Simulation summary

[PBEsol] Zr3NbCo8 (space group R3m, #160): E_f = -0.3 eV per atom
[PET-MAD-S 1.6 (machine-learned potential)] Mg2PdAl (space group P6_3/mmc, #194): E_f = -0.5 eV per atom
[SevenNet-l3i5 (machine-learned potential)] Ta4Mo3 (space group R-3m, #166): E_f = -0.2 eV per atom
[MACE-MPA-0 (machine-learned potential)] MgNi5Te6 (space group P-31m, #162): E_f = -0.2 eV per atom
[SCAN+rVV10] Pb3SnS4 (space group C2/m, #12) (remark: doubtful: it includes the strain energy of another functional's geometry): E_f = -0.6 eV per atom
[r2SCAN+SOC] Ba2Pd6AlSb (space group R-3m, #166) (remark: doubtful: it includes the strain energy of another functional's geometry): E_f = -0.7 eV per atom
[HSE06] Cs2BaCd2S4 (space group C2/m): E_f = -1.3 eV per atom
[BLYP] SnSi7GeC (space group Cm, #8) (remark: doubtful: it includes the strain energy of another functional's geometry): E_f = 0.2 eV per atom
[r2SCAN] SrInP (space group Pnma, #62): E_f = -0.9 eV per atom
[r2SCAN] Y5S6 (space group C2/m, #12): E_f = -2.4 eV per atom
[HSE06] TiSi3O8 (space group P3m1, #156): E_f = -3.0 eV per atom
[SG4] Ti6C3N2 (space group C2/m, #12) (remark: doubtful: it includes the strain energy of another functional's geometry): E_f = -1.3 eV per atom
[PBEsol] CaFeCoC2 (space group I-4m2, #119): E_f = -0.2 eV per atom
[HSE06] SrSiO3 (space group Pna21): E_f = -3.1 eV per atom [experiment: SrSiO3 (C2/c): formation enthalpy = -1633.9 kJ/mol (298 K)]
[mBEEF] Pd2Au2Al (space group I4/mmm, #139) (remark: doubtful: it includes the strain energy of another functional's geometry): E_f = -0.6 eV per atom
[PET-MAD-S 1.6 (machine-learned potential)] Li2Si3GeAs6 (space group P1, #1): E_f = -0.3 eV per atom
[HSE06] TiCoNiZn (space group F-43m, #216) (remark: doubtful: it includes the strain energy of another functional's geometry): E_f = -0.2 eV per atom
[PBEsol] Sc6HfTi3N8 (space group Cm, #8): E_f = -1.8 eV per atom
[MACE-MPA-0 (machine-learned potential)] Ga8N3P3Sb2 (space group Cm): E_f = -0.1 eV per atom
[LDA] SrYSb (space group I4/mmm, #139) (remark: doubtful: it includes the strain energy of another functional's geometry): E_f = -0.9 eV per atom
[r2SCAN] TbAgTe2 (space group P-42_1m, #113) (remark: not the ground state; doubtful: it includes the strain energy of another functional's geometry): E_f = -1.1 eV per atom
[HSE06] ScNi5Ga7 (space group Imm2) (remark: doubtful: it includes the strain energy of another functional's geometry): E_f = -0.5 eV per atom
[rev-vdW-DF2] Hf3TiS4Se4 (space group Cm, #8), atomically thin sheet, 1-layer-thick film (remark: doubtful: it includes the strain energy of another functional's geometry): E_f = -1.4 eV per atom
[LDA] Hf3Ta3Zr2V (space group R3, #146) (remark: doubtful: it includes the strain energy of another functional's geometry): E_f = 0.1 eV per atom
[LDA] Zn4STe3 (space group P-43m) (remark: doubtful: it includes the strain energy of another functional's geometry): E_f = -0.5 eV per atom
[vdW-DF] InSbSTe2 (space group Pm, #6) (remark: doubtful: it includes the strain energy of another functional's geometry): E_f = -0.2 eV per atom
[PBEsol] LuIrSn (space group P-62m, #189): E_f = -0.8 eV per atom
[HSE06] Y5AgIn4 (space group P4/mmm, #123) (remark: doubtful: it includes the strain energy of another functional's geometry): E_f = -0.6 eV per atom
[r2SCAN] BaMg6Ag2 (space group P4/mmm, #123): E_f = -0.1 eV per atom
[SevenNet-0 (machine-learned potential)] PtAuGa2 (space group Pmc2_1, #26) (remark: doubtful: it relaxed to a cell whose proportions differ from the given one's by over 8%): E_f = -0.5 eV per atom
[SCAN+rVV10] AlIn2Ga5As7Sb (space group Pm, #6) (remark: doubtful: it includes the strain energy of another functional's geometry): E_f = -0.3 eV per atom
[PBEsol] Ba4Bi7Sb (space group P2/m, #10): E_f = -0.6 eV per atom